{"formula": "Er3Ni6Ga2", "sg": "Im-3m", "xc": "DFT (r2SCAN)", "remark": "4f levels left out", "calculated band gap [eV]": 0.00}
{"formula": "Ca3La2Ru2", "sg": "C2/m", "xc": "DFT (r2SCAN)", "calculated band gap [eV]": 0.00}
{"formula": "K3NaNp2O6", "sg": "C2/c", "xc": "hybrid DFT (HSE06)", "calculated band gap [eV]": 3.37}
{"formula": "Ni3SnSe4", "sg": "C2, No. 5", "xc": "hybrid DFT (HSE06)", "calculated band gap [eV]": 0.00}
{"formula": "PmCoH6", "sg": "R-3m, No. 166", "xc": "DFT (r2SCAN)", "remark": "4f levels left out", "calculated band gap [eV]": 2.05}
{"formula": "YScO3", "sg": "R-3", "xc": "GW (G₀W₀@r2SCAN)", "calculated band gap [eV]": 6.97, "experiment": "YScO3 (amorphous): band gap = 6.0 eV (film)"}
{"formula": "Rh2Pt6Zn", "sg": "P4_2/mnm, No. 136", "xc": "hybrid DFT (HSE06)", "calculated band gap [eV]": 0.00}
{"formula": "MgZn2MoN4", "sg": "I-42m, No. 121", "xc": "hybrid DFT (HSE06)", "calculated band gap [eV]": 2.91}
{"formula": "C5H9CuNO5", "sg": "P-1, No. 2", "xc": "hybrid DFT (HSE06)", "calculated band gap [eV]": 3.65}
{"formula": "CaPt4In", "sg": "F-43m, No. 216", "xc": "DFT (r2SCAN)", "calculated band gap [eV]": 0.00}
{"formula": "TiSeS", "sg": "P2/m, No. 10", "xc": "hybrid DFT (HSE06)", "calculated band gap [eV]": 0.00}
{"formula": "LaGdO2I2", "sg": "P4mm, No. 99", "xc": "hybrid DFT (HSE06)", "calculated band gap [eV]": 4.51}
{"formula": "C8H20Cl3NPd", "sg": "C2/m, No. 12", "xc": "r2SCAN+rVV10", "calculated band gap [eV]": 1.93}
{"formula": "cesium dodecachloro-closo-dodecaborate", "sg": "Fm-3, No. 202", "xc": "hybrid DFT (HSE06)", "calculated band gap [eV]": 4.77}
{"formula": "ordered Mg0.25Zn0.75", "sg": "R-3m, No. 166", "xc": "DFT (r2SCAN)", "calculated band gap [eV]": 0.00}
{"formula": "Cs2Mn3S4", "sg": "C222, No. 21", "xc": "hybrid DFT (HSE06)", "calculated band gap [eV]": 3.18}
{"formula": "Pb4ScTa3O13", "sg": "R3m, No. 160", "xc": "hybrid DFT (HSE06)", "calculated band gap [eV]": 2.69}
{"formula": "Sc5In2Te2", "sg": "Cmce, No. 64", "xc": "DFT (r2SCAN)", "calculated band gap [eV]": 0.00}
{"formula": "C3H4CdIN3S", "sg": "P2_1/c, No. 14", "xc": "hybrid DFT (HSE06)", "calculated band gap [eV]": 4.67}
{"formula": "Ag7TaS6", "sg": "Pc", "xc": "hybrid DFT (HSE06)", "calculated band gap [eV]": 1.69}
{"formula": "Sr5Sb3", "sg": "P6_3/mcm, No. 193", "xc": "r2SCAN+rVV10", "calculated band gap [eV]": 0.00}
{"formula": "Ba2BN2Br", "sg": "R-3m", "xc": "hybrid DFT (HSE06)", "calculated band gap [eV]": 3.34}
{"formula": "SrCa8Mg2", "sg": "C2/m, No. 12", "xc": "DFT (r2SCAN)", "calculated band gap [eV]": 0.00}
{"formula": "Cs2TlRuF6", "sg": "Fm-3m, No. 225", "xc": "hybrid DFT (HSE06)", "calculated band gap [eV]": 2.70}
{"formula": "Ca4Cu3In", "sg": "Pmm2", "xc": "DFT (r2SCAN)", "calculated band gap [eV]": 0.00}
{"formula": "ordered In0.25Al0.75Te", "sg": "P6_3mc, No. 186", "xc": "hybrid DFT (HSE06)", "calculated band gap [eV]": 1.39}
{"formula": "BaScF5", "sg": "C2/c, No. 15", "xc": "hybrid DFT (HSE06)", "calculated band gap [eV]": 8.39}
{"formula": "Cs2MnVSe4", "sg": "Fddd", "xc": "hybrid DFT (HSE06)", "calculated band gap [eV]": 1.88}
{"formula": "C8H11ClCoN3O5P", "sg": "C2/m, No. 12", "xc": "hybrid DFT (HSE06)", "calculated band gap [eV]": 3.68}
{"formula": "Fr3BAsP", "sg": "Cc, No. 9", "xc": "r2SCAN+rVV10", "calculated band gap [eV]": 1.50}
{"formula": "C4H8Li2N8O10", "sg": "P-1", "xc": "hybrid DFT (HSE06)", "calculated band gap [eV]": 3.71}
{"formula": "BiFeO4", "sg": "Cmmm, No. 65", "xc": "hybrid DFT (HSE06)", "calculated band gap [eV]": 1.26}